Computed values

- t-ZrO2 (100) slab in vacuum (P42/nmc, 8 cation layers), hkl relative to a 3.6 Å × 3.6 Å × 5.2 Å cell, unpassivated: r2SCAN+rVV10 (remark: not checked against measurements; the film left that phase as it relaxed, and what it became depends on the search) average bond length d_avg of surface O coordinated to 3 metal atoms 2.15 Å, average net atomic charge (Bader) of surface oxygen with 3 cation neighbors -1.32 e
- c-HfO2 (111) slab in vacuum (Fm-3m, 5 cation layers), at -1.5% biaxial strain, bare, held to its symmetry: r2SCAN+rVV10 (remark: not checked against measurements; keeps its phase only while its symmetry is held) average bond length d_avg of surface O coordinated to 3 metal atoms 2.19 Å, average net atomic charge (Bader) of surface oxygen with 3 cation neighbors -1.35 e, average bond length d_avg of surface O coordinated to 4 metal atoms 2.16 Å, average net atomic charge (Bader) of surface oxygen with 4 cation neighbors -1.35 e